Within r2SCAN, the Sc2MoC2Se (01-13) surface (P-3m1) is found to have a work function of 4.17 eV.